Calculations on TaRuIrGa (I-4m2) with DFT-r2SCAN yield a permittivity at 633 nm (ε1) of 21 and a permittivity at 633 nm (ε2) of 20.
Calculations on Al1 Ga4 Pt3 Sr2 (P-4m2) with DFT-r2SCAN yield a permittivity at 633 nm (ε1) of -10 and a permittivity at 633 nm (ε2) of 15.
With DFT-r2SCAN, we obtain for Au1 Y2 Zn1 (P4/mmm) a permittivity at 633 nm (ε1) of -1.8 and a permittivity at 633 nm (ε2) of 12.
With DFT-r2SCAN, we obtain for Ti3TaMn2 (P4/mmm) a permittivity at 633 nm (ε1) of 4.2 and a permittivity at 633 nm (ε2) of 22.
With DFT-r2SCAN, we obtain for Ag1 Sr1 Y2 (P4mm) a permittivity at 633 nm (ε1) of -2.0 and a permittivity at 633 nm (ε2) of 15.
With r²SCAN+rVV10, we obtain for Ba2 Bi1 Ge2 (P4/mbm) a permittivity at 633 nm (ε1) of -1.7 and a permittivity at 633 nm (ε2) of 19.
With DFT-r2SCAN, we obtain for CdIn5Ga4 (P4/mmm) a permittivity at 633 nm (ε1) of -47 and a permittivity at 633 nm (ε2) of 18.
Calculations on Mg1 N1 Ti3 (Cmcm) with DFT-r2SCAN yield a permittivity at 633 nm (ε1) of -1.4 and a permittivity at 633 nm (ε2) of 20.
Calculations on Ti2TaAl3 (Cmmm) with DFT-r2SCAN yield a permittivity at 633 nm (ε1) of -0.76 and a permittivity at 633 nm (ε2) of 17.
With DFT-r2SCAN, we obtain for Au1 Pd3 Si4 Yb2 (P-4m2) a permittivity at 633 nm (ε1) of -6.8 and a permittivity at 633 nm (ε2) of 12.
With DFT-r2SCAN, we obtain for Sc5 Sn1 Zn2 (I4/mcm) a permittivity at 633 nm (ε1) of -1.9 and a permittivity at 633 nm (ε2) of 9.6.
Calculations on Mo6 Rb1 Se7 (R-3) with DFT-r2SCAN yield a permittivity at 633 nm (ε1) of 14 and a permittivity at 633 nm (ε2) of 8.2.
Calculations on K (Fm-3m) with DFT-r2SCAN yield a permittivity at 633 nm (ε1) of -3.4 and a permittivity at 633 nm (ε2) of 0.27.
Calculations on Y2Rh3CuGe4 (P-4m2) with DFT-r2SCAN yield a permittivity at 633 nm (ε1) of -5.3 and a permittivity at 633 nm (ε2) of 9.6.
With DFT-r2SCAN, we obtain for NiAs-type nickel polonide a permittivity at 633 nm (ε1) of -11 and a permittivity at 633 nm (ε2) of 17.
With r²SCAN+rVV10, we obtain for As1 In4 Se3 (I4/mmm) a permittivity at 633 nm (ε1) of 2.5 and a permittivity at 633 nm (ε2) of 3.4.
With DFT-r2SCAN, we obtain for Cu1 In1 Zr1 (Cmcm) a permittivity at 633 nm (ε1) of 4.1 and a permittivity at 633 nm (ε2) of 21.
Calculations on C1 Co1 Rh2 Sc1 (P4/mmm) with DFT-r2SCAN yield a permittivity at 633 nm (ε1) of 9.3 and a permittivity at 633 nm (ε2) of 24.
With DFT-r2SCAN, we obtain for LaAg2Ga (Amm2) a permittivity at 633 nm (ε1) of -5.4 and a permittivity at 633 nm (ε2) of 21.
Calculations on Ag6 Au1 Ge1 (Amm2) with DFT-r2SCAN yield a permittivity at 633 nm (ε1) of -17 and a permittivity at 633 nm (ε2) of 14.
With DFT-r2SCAN, we obtain for Pd4 Se2 Te3 (C2/m) a permittivity at 633 nm (ε1) of -16 and a permittivity at 633 nm (ε2) of 18.
Calculations on As2 Ca2 Sb1 (P4/mbm) with r²SCAN+rVV10 yield a permittivity at 633 nm (ε1) of -1.3 and a permittivity at 633 nm (ε2) of 16.
With DFT-r2SCAN, we obtain for Au4 La1 Sn6 (I-42m) a permittivity at 633 nm (ε1) of -9.1 and a permittivity at 633 nm (ε2) of 29.
With DFT-r2SCAN, we obtain for Ba2 Ca1 Cu1 Sr1 (P4/mmm) a permittivity at 633 nm (ε1) of -7.4 and a permittivity at 633 nm (ε2) of 5.9.